With r2SCAN+U, we obtain for Bi3WO7 [C2] an average Bader volume per Bi atom of 18.4 Å^3, an average Bader volume per W atom of 10.1 Å^3 and an average Bader volume per O atom of 14.0 Å^3.